Computed values

compound  space group  theory  energy of formation [eV per atom]
tetragonal Sn2PtEuSi  I4mm, No. 107  PET-OMat-S (machine-learned potential)  -0.62